At the r²SCAN level, Pb4Rb3CsBr12 (Im-3m) shows a directional harmonic mean hole mass ⟨1/m_h*⟩⁻¹ of 0.173 m0.
According to vdW-DF2, SnAu4Ag4 (Imm2) has an E_f of -0.02 eV atom⁻¹.
At the r²SCAN level, the (110) face of Au3Ni (P4/mmm) (10.2 Å film) shows a N(E) within ~0.2 eV of E_F of 0.758 states/eV per atom.
At the PBEsol level, a neutral K vacancy (site 1 of 2) in K3ZrTa2O9 (P-3m1) (45-atom cell) shows a N(E) within ~0.4 eV of E_F of 0.448 states/eV per atom.